Computed values

With HSE06@PBE, we obtain for ordered Cd₀.₅Hg₀.₅S (#156) a calculated direct band gap of 1.029 eV.